At the anisotropic Eliashberg theory in r²SCAN level, orthorhombic SrLa5In6 (space group Immm, orthorhombic) shows a superconducting temperature by anisotropic Eliashberg theory in r2SCAN, with any correction for spin-orbit coupling of 0.3 K.

According to anisotropic Eliashberg theory in r²SCAN, orthorhombic CuAl5 (space group Cmcm, orthorhombic) (spin-orbit: if heavy) has a superconducting temperature by anisotropic Eliashberg theory in r2SCAN, with any correction for spin-orbit coupling of 0.2 K.

According to anisotropic Eliashberg theory in r²SCAN, tetragonal Tb4Se5 (space group I4/m, tetragonal) has a superconducting temperature by anisotropic Eliashberg theory in r2SCAN, with any correction for spin-orbit coupling of 0.1 K.

According to anisotropic Eliashberg theory in r²SCAN, cubic RuGa12 (space group Im-3m, cubic) has a superconducting temperature by anisotropic Eliashberg theory in r2SCAN, with any correction for spin-orbit coupling of 0.5 K.

At the anisotropic Eliashberg theory in r²SCAN level, rhombohedral indium(I) sulfide (space group R-3m, rhombohedral) shows a superconducting temperature by anisotropic Eliashberg theory in r2SCAN, with any correction for spin-orbit coupling of 5.5 K.

According to anisotropic Eliashberg theory in r²SCAN, rhombohedral Rh3Zn4 (space group R-3, rhombohedral) has a superconducting temperature by anisotropic Eliashberg theory in r2SCAN, with any correction for spin-orbit coupling of 0.0 K.

At the anisotropic Eliashberg theory in r²SCAN level, orthorhombic NbSi (space group Cmcm, orthorhombic) shows a superconducting temperature by anisotropic Eliashberg theory in r2SCAN, with any correction for spin-orbit coupling of 6.9 K.

According to anisotropic Eliashberg theory in r²SCAN, orthorhombic Y2Cu2Si3 (space group Cmcm, orthorhombic) (spin-orbit: if heavy) has a superconducting temperature by anisotropic Eliashberg theory in r2SCAN, with any correction for spin-orbit coupling of 0.0 K.

According to anisotropic Eliashberg theory in r²SCAN, monoclinic Ti2CuSi2 (space group C2/m, monoclinic) has a superconducting temperature by anisotropic Eliashberg theory in r2SCAN, with any correction for spin-orbit coupling of 0.0 K.

At the anisotropic Eliashberg theory in r²SCAN level, rhombohedral Ag3Al5 (space group R3m, rhombohedral) (spin-orbit: if heavy) shows a superconducting temperature by anisotropic Eliashberg theory in r2SCAN, with any correction for spin-orbit coupling of 0.0 K.

According to anisotropic Eliashberg theory in r²SCAN, trigonal ordered ScMg0.5Zn1.5 (space group P-3m1, trigonal) has a superconducting temperature by anisotropic Eliashberg theory in r2SCAN, with any correction for spin-orbit coupling of 0.0 K.

At the anisotropic Eliashberg theory in r²SCAN level, orthorhombic CaAg10Zn2 (space group Fmmm, orthorhombic) shows a superconducting temperature by anisotropic Eliashberg theory in r2SCAN, with any correction for spin-orbit coupling of 0.0 K.